compound & space group & case & functional & remark & CBM effective mass [m₀] \\
\hline
Pb3Cd2S5 & I4/mmm & +1.5% biaxial strain in the (100) plane & r2SCAN+rVV10 & - & 0.26 \\
NaCu2VS4 & P-42m & +2.4% uniaxial strain along [110] & TM & - & 2.97 \\
Rb₂NaNF₆ & Fm-3m, No. 225 & - & PBEsol & - & 1.48 \\
C6HF5O & Cc & -3% uniaxial strain along [100], other dimensions held & r2SCAN+D3(BJ)-ATM & - & 0.64 \\
COTe & R3m & at 1 GPa & r2SCAN & - & 0.98 \\
ordered CdPbS₀.₅Se₁.₅ & P3m1, No. 156 & - & PBEsol & - & 0.26 \\
C₁₂H₁₆CdN₂S₈ & C2/m, No. 12 & under biaxial strain of -1.6% in the (010) plane & HSE06+D3(BJ) & doubtful & 1.45 \\
Al₄BAs₅ & I-4m2, No. 119 & - & mTASK & - & 0.28 \\
SeO3 & P-421c & at 2 GPa & LAK & - & 0.56 \\
ordered Cd₀.₆Hg₀.₄S & Imm2, No. 44 & - & LDA & - & 0.05 \\
LiAgIn₂Se₄ (lithium silver indium selenide) & I-4, No. 82 & under biaxial strain of -1% in the (100) plane & r2SCAN & - & 0.16 \\
Ag8SF6 & R-3 & - & r2SCAN & - & 0.36 \\
C₇H₃IN₄ & P2₁, No. 4 & at 4.5 GPa & rVV10 & doubtful & 2.72 \\
GaAl7P2As6 & Pm & +2% biaxial strain in the (100) plane, other dimensions held & PBEsol & - & 0.15 \\
NaCuCdS₂ (sodium copper cadmium sulfide) & P3m1, No. 156 & at 4.5 GPa & LDA & doubtful: the gap is so narrow that the bands may be inverted & 0.10 \\
RbLi₂YCl₆ (rubidium lithium yttrium chloride) & R-3, No. 148 & - & HSE06 & doubtful & 1.87 \\
Al₄InGaP₄As₂ & Cm, No. 8 & - & SCAN & - & 0.33 \\
Cs₄KCuO₂Te & P4/mmm, No. 123 & - & PBEsol & - & 0.41 \\
N & P63/mmc & - & LDA & - & 1.49 \\
Ta₂NbSbO₁₀ & Pm, No. 6 & - & PBEsol & doubtful & 1.19 \\
B2PN & I-42d & - & TASK & doubtful & 0.35 \\
Na₅AuCl₄ (sodium gold chloride) & C2/m, No. 12 & - & r2SCAN & doubtful & 0.56 \\
Sc4Ta3NbO16 & C2 & - & r2SCAN & - & 2.55 \\
InAl5P2As4 & P3m1 & -1.5% biaxial strain in the (0001) plane & PBEsol & - & 0.33 \\